Calculated properties

According to HSE06, Zr2PtNi (space group Pmn21) has a mean atomic volume of 18 Å^3/atom.

According to HSE06, the (100) face of Ni8Cu3 (space group C2/m, No. 12) (t_film = 3.8 Å) (remark: doubtful: it includes the strain energy of another functional's geometry) has a surface energy σ of 1.7 J/m^2.

At the PET-OMat-S (machine-learned potential) level, NiAgCu2 (space group R-3m, No. 166) shows a mean atomic volume of 13 Å^3/atom.

According to BEEF-vdW, a Sr-for-Ca substitution in CaGa4 (space group I4/mmm, No. 139) (on 1 of 9 sublattice sites) has a near-Fermi-level density of states (DOS, window half-width ≈ 0.4 eV) of 0.254 states/eV per atom.

According to PBEsol, the (100) face of Cd2ZnSeTe2 (space group Cmc21, No. 36) (t_film = 6.6 Å) has an EA of 3.8 eV.

According to HSE06, a neutral vacant Mn site in Cs3MnH5 (space group I4/mcm, No. 140) (supercell size: 36 atoms) has a calculated largest spacing between adjacent energy levels near the Fermi level of 1.258 eV, a calculated energy separation between the highest filled and lowest empty states of 0.086 eV, a net μ_spin per cell of 13 μ_B and a maximum atom-resolved spin moment of 3.803 μ_B.

At the HSE06 level, Zr3ON (space group R3c, No. 161) (remark: doubtful: it includes the strain energy of another functional's geometry) shows an energy of mixing ΔE_mix (reference states: Zr3O2 and Zr3N2, both in space group R-3c) of -10.06 meV/atom.

At the PBEsol level, the (10-10) face of UPdSn (space group P63/mmc, No. 194) (t_film = 17.0 Å) shows a near-Fermi-level density of states (DOS, window half-width ≈ 0.2 eV) of 1.532 states/eV per atom, a spin polarisation of the electronic states near the Fermi level of 58.31 % and a maximum atom-resolved spin moment of 2.219 μ_B.